Simulation summary

Within r2SCAN meta-GGA, a (010) slab of cadmium antimonide in Pbca (film 8.3 angstroms in thickness) is found to have an IP of 4.7 eV.
The (001) surface of NiFe in P2/m (22.6 Å film) was studied in CHGNet 0.3.0 (machine-learned potential), where its γ$_{surf}$ equals 1.1 J/m².